Calculated properties

According to PBE+D3(BJ), As substituting for Se (site 1 of 3) in NbMoSSe3 in P3m1 (1 in 12) has a substitution energy of 1.49 eV.

At the r²SCAN+rVV10 level, oxygen replacing fluorine in PbFCl in Pmmn, orthorhombic (under -2% of biaxial strain in the (100) plane, 1 in 8) (remark: doubtful: it includes the strain energy of another functional's geometry) shows a substitution energy of 3.65 eV.